Simulation summary

We ran DFT-HSE06 on Zr on Hf's site next to interstitial O in monoclinic HfO2 (P21/c) (charge +1, spin 1/2, about C1 symmetry, nucleus: O with 3 Hf at 2.05 to 2.13 Å and 1 O at 2.29 Å, 2.29 Å from the atom with the most spin) (remark: this charge is never the stable one) and found that its site-projected net spin of p character (PAW sphere) is 0.090 electrons.